When SrCoO6At (P312) is calculated with DFT-PBEsol, the conduction-band effective mass is 1.47 m0.

When a two-dimensional crystal of yttrium(III) bromide (R-3) (2-layer stack) is calculated with HISS (remark: doubtful: the result may have an error that comes from the set-up or the analysis), the conduction-band effective mass is 1.05 m0.

We ran DFT (r2SCAN) on Pb₂HgBeS₄ (P-42m) and found that its conduction-band effective mass is 0.44 m0.

When Nb₃Sc₆LiNa₂N₁₂ (Fmm2) is calculated with hybrid DFT (HSE06) (remark: doubtful), the conduction-band effective mass is 0.52 m0.